| formula | symmetry | theory | remark | relative permittivity εr (electronic contribution, averaged over directions) | mean long-wavelength refractive index |
|---|---|---|---|---|---|
| ZnAlAsO | Pca21 | DFT (PBEsol) | doubtful | 9.302 | 3.050 |